Simulation summary

formula & system & theory & remark & result \\
\hline
amorphous SiO$_2$ with 4.1 OH/nm² & reaction C10H23OSi* + H* → C10H24OSi at a full inhibitor layer of (dimethylamino)dimethyl(octyl)silane (bound by SiMe2(nOct)(NMe2) + H* → SiC10H23* + C2H7N; 2.8 per nm²), 1.45 nm² supercell & r2SCAN+rVV10 & this method missed its lab check on layers' densities and losses; a higher saddle may lie on the way; an unconfirmed saddle; one patch of a glass that a learned potential made; the slab has a lower form & activation energy 1.78 eV \\
monoclinic HfO$_2$(-111) chlorinated to 2.3 Cl/nm² at terminal sites and 6.9 Cl/nm² at bridging sites & reaction Cl* + RuO4 → RuO4Cl* (bound by one of its O in the place of that Cl), 1.31 nm² supercell & HSE06-D3(BJ)//r2SCAN+rVV10 & r2SCAN+rVV10 missed its lab check on barriers; includes the strain of a crowded layer & E$_a$ from the adsorbed state 1.29 eV; TS energy relative to separated reactants 0.82 eV \\
pristine (100) surface of TiN & reaction Y(MeCp)3 → C18H20Y* + H* (by C-H scission, on the surface's metal atoms; Y(MeCp)3 = tris(methylcyclopentadienyl)yttrium), 1.16 nm² supercell & RPBE//r2SCAN+rVV10 & r2SCAN+rVV10 missed its lab check on barriers & E$_a$ from the adsorbed state 1.61 eV; TS energy relative to separated reactants 2.14 eV \\
Ru(0001) (clean surface) & reaction Cu(hfac)2 → C10HCuF12O4* + H* (by C-H scission; Cu(hfac)2 = bis(hexafluoroacetylacetonato)copper), 1.57 nm² supercell & RPBE//r2SCAN+rVV10 & r2SCAN+rVV10 missed its lab check on barriers; crowded by its periodic images; the adsorbed molecule has a nearly broken bond & E$_a$ from the adsorbed state 1.26 eV \\
amorphous Si3N4 with 4.3 NH2 and 4.3 NH per nm², carrying the product of N-H* + Ru(cymene)(chd) → N-Ru(cymene)(chd·H)* & reaction Ru(cymene)(chd·H)* + H2 → Ru(chd·H)(H2)* + cymene (with the co-reactant's H-H bond parted), 1.16 nm² supercell & rev-vdW-DF2//r2SCAN+rVV10 & not checked against measurements; a lower path may exist; crowded by its periodic images; its edge-sharing tetrahedra may be unusually reactive; one patch of a glass that a learned potential made; the reference surface relaxed to a lower form; the saddle covers only part of the step; the slab has a lower form; the surface rearranged as it relaxed & E$_a$ from the adsorbed state 0.84 eV; TS energy relative to separated reactants 0.73 eV \\